DFT results

rev-vdW-DF2 on r2SCAN+rVV10 geometries gives one HF molecule in a-Si:H with 10 at.% H (H12Si108 model) (at the minimum-energy site of one simulation cell, centre 2.22 Å from the closest atom of the guest-free glass, closest contact H···H = 1.47 Å) (remark: not checked against measurements; a learned potential made the glass; for the intact gas, which may also react with the glass) a solution energy (from the free gas, negative if bound) of -0.27 eV.